DFT results

[r2SCAN+rVV10] α-cristobalite SiO2(101) surface with 4.9 single silanol groups per nm², gain peak (mostly the O-H stretch of hydrogen-bonded OH bonded to Si) in the infrared difference spectrum (after less before, reacting groups only, field normal to the surface, 20 cm-1 line width) of the step O-HfBr3* + H2S → O-HfBr2(SH)* + HBr (earlier: HfBr4 binds at O-H and loses Br as HBr), computational cell 1.6 nm² in area (remark: not checked against measurements; the product may have lower forms): IR intensity increase ΔI per cell, as one line of the same peak height = 220 km/mol